clean TiN(100), reaction Ru(tmm)(CO)3 → Ru(tmm)(CO)2* + CO* (Ru(tmm)(CO)3 = tricarbonyl(trimethylenemethane)ruthenium) at a full inhibitor layer of iodoethane (bound by EtI → C2H5* + I*; 1.7 per nm²), less one molecule per cell,, 1.78 nm² supercell
functional: optB88-vdW//r2SCAN+rVV10
remark: not checked against measurements; an unconfirmed saddle; its electronic state is in doubt
transition-state level, with the zero of energy at the separated reactants: -0.46 eV
E_TS − E_IS, with the adsorbed state as initial state (IS): 0.68 eV
change in transition-state energy on inhibition, inhibited minus uninhibited, most favourable site on each surface: 0.11 eV

amorphous HfO2 with 6.7 OH per nm², reaction MoCl5 → MoCl4* + Cl* at a full inhibitor layer of trimethoxy(propyl)silane (bound by Si(nPr)(OMe)3 + H* → SiC5H13O2* + CH4O; 2.5 per nm²), 1.19 nm² cell
functional: r2SCAN+rVV10
remark: not checked against measurements; a product has no bond to the surface, and might desorb; a surface atom is drawn up, over an unknown barrier; one patch of a glass that a learned potential made
ΔE_r for forming the adsorbed products from the non-interacting reactants: -2.35 eV